* bare Mo(110), adsorbed product of the step GaMe3 → GaMe2* + Me*, coverage 0.89 per nm²: r2SCAN on r2SCAN+rVV10 geometries (remark: the product may have lower forms) Φ (with adsorbate) 4.14 eV
* Ru(0001)-(2×2) with 0.25 ML of O in hcp sites, intact adsorbed NMe3, at a coverage of 0.99/nm²: r2SCAN on r2SCAN+rVV10 geometries Φ (with adsorbate) 4.17 eV
* bare RuAl(110), intact adsorbed CF2, coverage 1.00 per nm²: r2SCAN on r2SCAN+rVV10 geometries (remark: at best metastable, as a reacted form is lower) Φ (with adsorbate) 5.10 eV
* bare (111)-oriented iridium surface, intact adsorbed MeOH, at a coverage of 0.98/nm²: r2SCAN on r2SCAN+rVV10 geometries Φ (with adsorbate) 4.67 eV
* bare Rh(111), intact adsorbed AlMeCl2, coverage 1.01 per nm²: r2SCAN on r2SCAN+rVV10 geometries Φ (with adsorbate) 5.36 eV